Within rev-vdW-DF2, the elementary step Ta(C2H5)F4(ads) + H(ads) → TaF4(ads) + C2H6(ads) on the Al-terminated (110) surface of Al3Ta (remark: this method puts whole depositions too far uphill) is found to have a ΔE of reaction with adsorbates at infinite separation of -0.66 eV.

An O atom (bonded to 1 Si at 1.55 Å; 2.9 Å from the defect's centre; 3.7 Å into the amorphous SiO2 from the interface) at a Si dangling bond (backed by three O) with added O (charge -1; 3.0 Å into the amorphous SiO2 from the interface) in a stack of SiO2/Si(001) stack was studied in r2SCAN ΔSCF on HSE06 geometries (remark: atoms' shifts narrowly missed their lab check; one small model of the interface; a bond of the stack has broken), where its O 1s core-electron binding energy shift (ΔCEBE), zeroed at the interior average of the amorphous SiO2 film without the defect equals -4.21 eV.

e + WO(OH) → O + W(OH)+ + 2e (dissociative ionization, gas phase) was studied in r2SCAN-D4//ωB97X-D3(BJ) (remark: not checked against measurements), where its 0 K thermochemical limit for the reaction equals 15.18 eV.

One H2 molecule in amorphous organosilicate dielectric (SiCOH) containing one -CH3 group per silicon atom (simulated as Si22C22O33H66) was studied in r2SCAN+rVV10 (remark: not checked against measurements; the glass is a bond-switching model), where its median activation energy of permeability for 5 model cells (peak of the lowest-barrier path across the glass, gas-phase reference) equals 0.14 eV, its gas permeation activation barrier with zero-point vibrational energy (free gas to the highest point on the easiest path through the amorphous matrix, median for 5 cells) equals 0.21 eV, its migration barrier from the lowest-energy site to the highest saddle point on the most favorable path through the glass, median across 5 simulation cells equals 0.24 eV and its ZPE-corrected diffusion barrier (highest point on the lowest-barrier path through the glass, relative to the most stable site, median of 5 cells) equals 0.26 eV.

Substitutional Ni on the Si site in 4H-SiC (4H polytype, hexagonal (h) Si site, charge -1, 3 unpaired electrons) was studied in HSE06 (partly with r2SCAN force constants) + T-matrix (remark: not checked against measurements; the defect's scattering is probably a little low; a weak resonance can come from the cell's size; leaves out scattering by the defect's spin or reorientation; from a small supercell, whose images affect the defect strongly), where its phonon-scattering resonance frequency f_res equals 6.1 THz.

Within transition-state theory on ωB97M-V//r2SCAN+rVV10, dichlorobis(cyclopentadienyl)hafnium adsorbed on a full inhibitor layer of acetic acid (bound by AcOH + OH* → C2H3O2* + H2O; 3.4 per nm²), less one molecule per cell, on amorphous SiO2 surface with an OH density of 4.1 nm⁻² (1.45 nm² cell, gas at 10 Pa) (remark: not checked against measurements; one patch of a glass that a learned potential made; the slab has a lower form; with estimated vibrations) is found to have a log10(θ) at adsorption-desorption equilibrium for the intact molecule, 250 °C, reactions ignored of -4.4.

Within r2SCAN on HSE06 geometries, the vacancy–P complex (Vac_Si–P_Si) in zinc-blende Si0.5Ge0.5 (an ordered alloy, charge 0, spin 1/2, about C1 symmetry, nucleus: Si with 4 Ge at 2.39 to 2.42 Å, 5.91 Å from the atom with the most spin) (remark: the ground state is unsure; the isotropic part lacks core polarization) is found to have a ²⁹Si a_iso of -18.9 MHz and a ²⁹Si anisotropic HFCC A_aniso (A∥ = A_iso + 2A_aniso) of -4.16 MHz.

Within r2SCAN+rVV10, wurtzite Al0.67Sc0.33N with 16.7% Gd on the cation sublattice (stress-free, one quasi-random Al24Sc16Gd8N48 cell, uniform polarization reversal through the layered hexagonal structure) is found to have a P_s along c (ΔP/2) of 93.2 μC cm⁻², an average displacement of the anions with respect to the cations of 0.967 Å and an average effective charge carried by an anion during switching of -3.05 e.

the aqueous cleavage of the Si-O bond of SiF3-OSiH3 (a cluster model of SiO2) by water (helped by NH4⁺) (3 further explicit waters, etchant at 1 mol/L, associative path) was studied in r2SCAN-D4/SMD//B3LYP-D4 (remark: this method missed its lab check), where its Gibbs free energy barrier at 25 °C (largest rise from the reactants or any preceding minimum) equals 36.6 kJ mol⁻¹ and its lg(k/s⁻¹) per bond from Eyring theory at 25 °C and c(etchant) = 1 mol/L equals 6.4.

Within ωB97X-D3(BJ), the gas-phase reaction Si(CH3)2(N(CH3)2)2 + cyclo[CH2SiH2CH2SiH2] → Si(CH3)2(N(CH3)2)(CH2SiH2CH2SiH2N(CH3)2) (second reactant: a molecular model of a carbosilane ring of two Si; surface modeled: a low-k organosilicate) is found to have a distance in the product between the formerly bonded Si and N atoms of 4.78 Å, a Si–N Mayer bond order in the product (broken bond) of 0.00, a Si–C internuclear separation for the product's new bond of 1.87 Å, a MBO of the newly formed Si–C bond in the product of 1.06, a Si–N internuclear separation for the product's new bond of 1.73 Å and a MBO of the newly formed Si–N bond in the product of 1.05.

the (201) interface between twin-related β-Ga2O3 domains was studied in r2SCAN (remark: not checked against measurements), where its single-crystal cleavage work parallel to the boundary planes equals 3.21 J m-2.

a near-interface O vacancy with H incorporated in an amorphous Al2O3/bixbyite In2O3(001) stack (5.2 Å into the amorphous Al2O3 from interface 1) was studied in HSE06 (remark: one site in one model), where its total spin magnetic moment (q = +1) equals 0.00 μ_B, its nearest-neighbour distance of the H atom (H–Al), q = +1 equals 1.581 Å and its IAO partial charge on H (charge state +1) equals -0.28 e.

an interstitial H atom near the interface of Al2O3 with Al0.25Ga0.75N(0001) (5.0 Å into the amorphous Al2O3 from interface 1, the Ga face, (0001), of Al0.25Ga0.75N against Al2O3, bonded to 1 O at charge +1, bonded to 2 Al at charge -1) was studied in r2SCAN (remark: one site in one model; a metastable level in HSE06; the H stays a proton, with its electrons on the stack's own atoms; its depth differs with its charge; the same calculation in HSE06 missed its lab check), where its thermodynamic charge transition level ε(0/-1) referenced to the Al0.25Ga0.75N valence band maximum equals 0.93 eV.

Within r2SCAN-D4//PBE0-D3(BJ), the gas-phase reaction InCl2(NiPr2) → InCl2(NHiPr) + propene (remark: not checked against measurements) is found to have an enthalpy change of the reaction at 298 K of 70.7 kJ mol⁻¹.

Within r2SCAN, Ti substitution for Cu at the (101)[010] symmetric tilt GB in CuAl2 (θ phase) (most stable site, one solute atom per 0.92 nm²) (remark: a lower structure of the clean boundary exists) is found to have a solute-to-nearest-Al distance for the Ti solute of 2.54 Å, a solute-to-nearest-Cu distance for the Ti solute of 2.98 Å, an on-site moment of the Ti solute by Hirshfeld population analysis of 0.00 μ_B and a site volume of the Ti solute from Voronoi tessellation of 16.0 Å³.

The reaction As (adatom) + Ge (top layer) → As (top layer) + Ge (adatom) (an adatom's exchange into the top layer) on clean germanium (001) surface with a 2×1 reconstruction (2.56 nm² cell) was studied in HSE06-D3(BJ)//r2SCAN+rVV10 (remark: not checked against measurements), where its net energy change on reaction, ΔE equals -0.05 eV and its energy of reaction to the product, lowest-energy site found equals -0.20 eV.

Interstitial Al in hexagonal GaN (charge +3) was studied in r2SCAN, where its Al–N interatomic distance (3 closest N neighbours) equals 1.89 Å, its force constant k of the Al–N stretch (3 nearest N atoms) equals 8.9 eV/Å², its Al–Ga interatomic distance (3 closest Ga neighbours) equals 2.43 Å, its force constant k of the Al–Ga stretch (3 nearest Ga atoms) equals 8.3 eV/Å², its aluminum–nitrogen separation for the 4th to 6th closest neighbouring nitrogen atoms equals 2.49 Å and its Al–N stretching force constant for the 4th to 6th nearest N atoms equals -2.5 eV/Å².

Within r2SCAN with semicore states, an In atom (bonded to 6 O at 2.05 to 2.32 Å) in amorphous oxide with a metal composition of In:Ga:Zn = 10:1:1 (defect-free, quenched sample 1) (remark: such values missed their lab check, which had only other elements; a learned potential made the glass) is found to have an indium-115 quadrupolar coupling C_Q of -188 MHz.

One Ar atom in PSG with a 1:8 P:Si atomic ratio (modeled as Si32P4O74) (at one cell's bottleneck, in a ring of 7 Si, 2 P and 9 O atoms, centred 1.83 Å from the nearest atom of the undisturbed glass, closest contact Ar to O 2.58 Å, at the transition state) was studied in r2SCAN+rVV10 (remark: the glass is a bond-switching model), where its guest harm. vib. freq. (highest, glass fixed) equals 260 cm⁻¹ and its 2nd highest harmonic vibrational wavenumber of the guest in the rigid glass equals 150 cm⁻¹.

Within r2SCAN+rVV10, bis(cyclopentadienyl)ruthenium adsorbed on a full inhibitor layer of acetylacetone (enol) (bound by Hacac → C5H7O2* + ½ H2; 2.5 per nm²), less one molecule per cell, on pristine Ru(0001) (1.57 nm² cell) (remark: not checked against measurements) is found to have an adsorption energy for molecular (undissociated) adsorption, negative if favourable of -0.87 eV.

A substitutional Pt atom in diamond cubic Si (#227) (net spin 0 μB at charge +2 and 1 μB at charge +1) was studied in HISS (remark: this method missed its lab check), where its E(2+/+) - E_VBM equals 0.09 eV and its E_CBM - E(2+/+) equals 1.33 eV. In the lab, Si (Fd-3m) shows a defect level above the valence band of 0.08 eV (for Pt, double donor, substitutional).

Within RPBE//r2SCAN+rVV10, the reaction GeH4(g) → GeH3* + H* (dissociative adsorption; GeH3 goes to the Si atom and H to the As atom) at the two atoms of one dimer (bare Si and bare As) on clean Si(001)-2×1 (2.36 nm² cell) (remark: not checked against measurements; other bonds change too; the product isn't quite the equation's) is found to have a reaction energy with the separated reactants as the zero of energy, to the product of 0.59 eV.

Within PBEsol + non-self-consistent spin-orbit coupling on rescaled r2SCAN geometries, a free-standing 0.7 nm thick (110) film of Nb (Im-3m) (3 atomic layers, 300 K, current along [001]) (remark: not checked against measurements) is found to have a ballistic-limit G/W of 16.0 G₀/nm, a conductance per unit cross-section in the ballistic limit of 1.78 ×10¹⁵ S/m², a ratio of ballistic conductance per cross-sectional area to that of the bulk of 0.900 and a ratio of electrical conductivity to that of the bulk for a common constant relaxation time of 0.872.

a free-standing (110) film of 5 cation layers cut from polar orthorhombic (Pmn21) HfO2 (indexed on a 3.4 × 5.1 × 3.8 Å cell, with 2 H2O taken up on each face per 47 Å² cell) was studied in r2SCAN+rVV10 (remark: the same calculation in HSE06 missed its lab check; sensitive to the arrangement of H; the k-mesh can miss a band edge), where its bulk-based ionization potential (IP) of the surface with higher E_vac equals 6.84 eV and its IE from the bulk valence band edge (lower-E_vac face) equals 6.81 eV.